Computed values

At the DFT (r2SCAN) level, a neutral Ba self-interstitial in Ba2YPdO6 (Fm-3m) (40-atom supercell) shows a largest shift of a host atom of 0.657 Å.